First-principles data

G0W0@r2SCAN predicts that orthorhombic barium titanium oxide (BaTiO3) (space group C2221) (start: r²SCAN) has a minimum over k of E_c(k) − E_v(k) in r2SCAN-based G0W0 of 3.92 eV and a lowest direct bandgap relative to the fundamental bandgap (one-shot GW from r2SCAN) of 0.00 eV. Measurements on BaTiO3 (tetragonal, P4mm) find a smallest direct gap of 3.05 eV (single crystal, 298 K, from k^2 extrapolation, optical absorption edge).
r²SCAN gives Rb4Sr(O2)3 (space group P3) a computed band gap of 3.2 eV.
DD-r2SCANH predicts that LiAlF4 (space group Cmcm) has a DD-r2SCANH minimum direct gap minus fundamental gap of 0.07 eV.
r²SCAN gives SrCo2Ga2 (space group I4/mmm) a density of 6.23 g/cm³, an energy above the convex hull of competing phases of 204 meV/atom, a cohesive energy E_c of 3.54 eV per atom and a density of states at the Fermi level of 0.09 per eV per atom.
r²SCAN predicts that tetragonal BeB2Te4 (space group I-4) (ISPIN = 1) has a K_0 of 58 GPa.
r2SCAN+rVV10 gives orthorhombic Cs2Al2SiAs4 (space group Ibam) a density of 4.26 g/cm³, an energy above the convex hull of competing phases of -27 meV/atom and a cohesive energy E_c of 3.54 eV per atom.
r²SCAN gives corundum-type Mg4Ta2O9 (space group P-3c1) a ΔH_f of -3.1 eV per atom.
r2SCAN+rVV10 gives Ba3SrB8O16 (space group P2/c) a K_0 of 70 GPa.
r2SCAN+D4 gives triclinic C2NS2Br3 (space group P-1) an atomic volume of 24 Å3/atom.
r²SCAN gives tetragonal Ba5Pd2Pb intermetallic (space group I4/mcm) a ΔH_f of -0.6 eV per atom.
r2SCAN+U+rVV10 gives orthorhombic barium chromium oxide (Ba4CrO5) (space group Cmcm) a ΔH_f of -2.7 eV per atom.
r²SCAN predicts that tetragonal EuGeO4H2 (space group I-42d) has a ΔH_f of -1.9 eV per atom.
r²SCAN gives LiSmSn2 (space group Cmcm) a ΔH_f of -0.6 eV per atom.
HSE06 predicts that monoclinic rubidium hafnium oxide (Rb2Hf2O5) (space group C2/m) has a total magnetic moment per atom of 0.0 μB per atom.
r2SCAN+D4 predicts that triclinic P4S6I2 (space group P1) has an atomic volume of 31 Å3/atom.
HSE06 gives tetragonal calcium indium telluride (CaIn2Te4) (space group I-4) a computed lowest direct bandgap of 2.30 eV.